## BaCu2GaGe in I-4m2
r2SCAN results
E_f: -0.22 eV atom⁻¹

## Ca2Sn2AsP in P4mm
HSE06 results
remark: doubtful: it includes the strain energy of another functional's geometry
E_f: -0.78 eV atom⁻¹